First-principles data

[Ba(NO₃)(H₂O)₈]⁺(aq), capped square antiprismatic, singlet, ligand bound by 1 O; ligand, in any protonation state: nitrate by B3LYP-D4/C-PCM with 12 explicit outer waters -> mean bond length from Ba to the ligand's O 2.906 Å, mean bond length from Ba to water 2.892 Å, number of hydrogen bonds donated to the outer waters 14, number of hydrogen bonds accepted from the outer waters 9